- Ge3Si in P3m1, uniaxial [11-20] strain of +1.2%: PBEsol E_strained − E_unstrained 1.136 meV/atom, uniaxial stress σ (positive in tension) 1.516 GPa
- Nb5V2C3N4 in Imm2, +1.2% isotropic strain within the (001) plane: PET-OMAD-S (machine-learned potential) E_strained − E_unstrained 4.686 meV/atom, average in-plane stress (tensile positive) 6.076 GPa
- In2SeS, 2D slab, +1.5% in-plane biaxial strain: PBEsol E_strained − E_unstrained 3.274 meV/atom, mean in-plane 2D stress (positive = tensile) 1.060 N/m
- In5Ga3N8 in P-4, +1% biaxial strain in the (001) plane, other dimensions held: PET-OMAD-S (machine-learned potential) E_strained − E_unstrained 2.616 meV/atom, average in-plane stress (tensile positive) 3.011 GPa